Calculated properties

[anisotropic Eliashberg theory in r²SCAN] Th2CH3 in P-3m1: superconducting temperature by anisotropic Eliashberg theory in r2SCAN = 15.7 K